Simulation summary

Within r2SCAN+rVV10, P213 PtAl(110) on P-4m2 AlGaAs2(100) [zincblende (110)] is found to have a shortest distance across of 2.42 Å and an interface dipole of 0.22 eV.

Within r2SCAN with hybrid band edges, the interface between Si0.8Hf0.2O1.22N0.52 and GaN (remark: a learned potential made the glass; this method failed a lab check: barrier for electrons) is found to have an electron barrier of 2.654 eV.

Within r2SCAN with HSE06 band edges, Ge(100) with a HfPt3 overlayer (remark: this method failed its lab check) is found to have an electron barrier of 0.61 eV and a hole barrier of 0.04 eV.

the PbTi0.25Zr0.75O3–KTaO3 heterointerface (substrate: Sr0.5Pb0.5HfO3(001)) was studied in a dielectric-dependent hybrid + SOC (remark: this method failed a lab check: barrier for electrons), where its electron barrier from the first layer into the second equals -0.497 eV.

Within r²SCAN, crystalline Pt3Ti in contact with HfO2, interfacial oxygen 7 nm⁻² (remark: a learned potential made the glass) is found to have a work function of the parted electrode of 5.334 eV and a unrelaxed work of separation of 3.226 J/m².

Within r2SCAN+rVV10, Cd(0001) on O-ended PtCoO2(0001) (delafossite structure) (remark: this method failed its lab check) is found to have a work of separation of 2.46 J/m², a work of adhesion (at most twice the metal's surface energy) of 0.92 J/m² and a contact angle of 0 degrees.

Within HSE, I-42d AgAlS2(103) on I-42d AgInS2(103) (remark: not checked against measurements) is found to have a valence offset (film less substrate) of -0.38 eV and a conduction offset (film less substrate) of 1.35 eV.

As_Si substitutional defect at the Ti3SiC2(0001)//4H-SiC(0001) interface (sheet concentration of 3.05×10¹⁴ atoms/cm²) was studied in r²SCAN (remark: the reference site may not be converged; a lone dopant may differ; an idealized interface; this method failed its lab check on Si and Ge), where its segregation energy (from the interior of 4H-SiC) equals -1.93 eV, its segregation energy (from the interior of Ti3SiC2) equals 2.10 eV and its partition energy (inside Ti3SiC2 less inside 4H-SiC) equals -4.03 eV.

Within r2SCAN with HSE06 band edges, Si(111) with a ScAg4 overlayer (remark: this method failed its lab check) is found to have an electron barrier of 0.19 eV and a hole barrier of 0.93 eV.

Within r²SCAN, Ge(110) with a NbB overlayer is found to have an interface energy of 1.35 J/m².

Within r2SCAN+rVV10 with HSE06 band edges, cubic ZnS(110) covered by cubic Ir(110) (remark: this method failed a lab check: a barrier's change between two metals on one substrate) is found to have an electron barrier of 1.30 eV and a hole barrier of 2.10 eV.

Cu as an interstitial at the interface of SiO2 on Si(110), graded model (1.59×10¹⁴ per cm²) was studied in HSE (remark: another sort of site lies lower; a nearly equal site gives another shift; an idealized interface; this method failed its lab check), where its segregation energy (from the interior of Si) equals -0.02 eV.

Ru(0001) deposited on CaF2(111) was studied in r2SCAN+rVV10 with HSE06 band edges, where its electron barrier equals 3.52 eV.

Within r²SCAN, crystalline ZrAlC2 on amorphous HfO2 (remark: a learned potential made the glass) is found to have a work function of the parted electrode of 3.953 eV and a unrelaxed work of separation of 3.289 J/m².

the interface between Si0.9Al0.1O0.43N1.01 and GaN was studied in dielectric-dependent PBE0 (remark: a learned potential made the glass), where its calculated insulator gap equals 5.530 eV.

Within r2SCAN+rVV10, orthorhombic AgCuS(010) deposited on orthorhombic Sr3P4(100) is found to have a shortest distance across of 2.23 Å.

monolayer PbI2 on CoSi2(110) was studied in r2SCAN+rVV10, where its unrelaxed work of separation equals 0.254 J/m², its spacing equals 3.494 Å, its work function of the contact equals 4.976 eV and its change of vacuum level on adding the sheet equals -0.322 eV.

cubic CaTe(100)/tetragonal ZrO2(001) was studied in r2SCAN+rVV10 with HSE06 band edges, where its valence offset (film less substrate) equals 3.90 eV and its conduction offset (film less substrate) equals 0.24 eV.

cubic K2SnCl6(111)/orthorhombic TaVO5(010) was studied in r2SCAN+rVV10 with HSE06 band edges, where its valence offset (film less substrate) equals 0.57 eV and its conduction offset (film less substrate) equals 0.77 eV.

Within HSE06 with r2SCAN's spin-orbit shift, a PtTeSe/MoSSe heterobilayer is found to have a calculated lower sheet's gap of 1.938 eV and a calculated upper sheet's gap of 1.131 eV.

orthorhombic CaSO4(100) covered by orthorhombic YGe(010) was studied in r2SCAN+rVV10 with HSE06 band edges (remark: this method failed a lab check: a barrier's change between two metals on one substrate), where its electron barrier equals 1.94 eV and its hole barrier equals 6.28 eV.

GaN(10-10) with a ScPd overlayer was studied in r2SCAN with HSE06 band edges (remark: this method failed its lab check), where its electron barrier equals 0.58 eV and its hole barrier equals 2.57 eV.

Within r2SCAN with hybrid band edges, the interface between La0.6Tm0.4O1.5 and 4H-SiC (remark: a learned potential made the glass; 4f levels left out) is found to have a hole barrier of 2.111 eV.

Pd(001) deposited on LaScO3(100) was studied in r2SCAN+rVV10 with HSE06 band edges, where its electron barrier equals 2.93 eV.